Computed values

Compound, Space group, experimental value, Method, Result
In2TeSe, No. 187, -, DFT-r2SCAN, crystal density 5.33 g/cc; ΔE vs. competing phases 20 meV/atom; energy of cohesion 2.96 eV atom⁻¹
Mn9Ga7, No. 99, -, DFT-r2SCAN, crystal density 7.22 g/cc; ΔE vs. competing phases 16 meV/atom; energy of cohesion 3.26 eV atom⁻¹; total density of states (TDOS) at E_F 0.42 per eV per atom
K2B2S7, No. 15, -, r²SCAN+rVV10, crystal density 2.22 g/cc; ΔE vs. competing phases -19 meV/atom; energy of cohesion 4.05 eV atom⁻¹
RhPdPb4, I422, -, DFT-PBEsol, crystal density 12.93 g/cc; ΔE vs. competing phases 9 meV/atom; total density of states (TDOS) at E_F 0.55 per eV per atom
AsS, No. 60, AsS (P21/c): density 3.5 g/cm³, r²SCAN+D4, crystal density 3.94 g/cc; ΔE vs. competing phases 28 meV/atom
LiHoW2O8, No. 13, -, DFT-r2SCAN, crystal density 7.66 g/cc; ΔE vs. competing phases -19 meV/atom
wollastonite (CaSiO3), No. 2, "density 2.9 g/cm³ (wollastonite 1A, X-ray density)", DFT-r2SCAN, crystal density 2.91 g/cc; ΔE vs. competing phases -28 meV/atom; energy of cohesion 6.33 eV atom⁻¹
Ca2Rh12Sb7, No. 174, -, DFT-r2SCAN, crystal density 9.44 g/cc; ΔE vs. competing phases -1 meV/atom; energy of cohesion 4.74 eV atom⁻¹; total density of states (TDOS) at E_F 0.65 per eV per atom
laitakarite (Bi4Se2S), -, density 7.93 g/cm³ (laitakarite), r²SCAN+D4, crystal density 8.05 g/cc; ΔE vs. competing phases 12 meV/atom; total density of states (TDOS) at E_F 0.08 per eV per atom
SrSiO3, No. 19, SrSiO3 (hexagonal SrSiO3): density 3.65 g/cm³ (single crystal), DFT-r2SCAN, crystal density 3.82 g/cc; ΔE vs. competing phases 45 meV/atom; energy of cohesion 6.22 eV atom⁻¹
NaInO2, No. 166, -, DFT-r2SCAN, crystal density 5.70 g/cc; ΔE vs. competing phases -171 meV/atom; energy of cohesion 4.17 eV atom⁻¹
Pr3NbO4Cl6, No. 176, -, r²SCAN+rVV10, crystal density 4.72 g/cc; ΔE vs. competing phases 5 meV/atom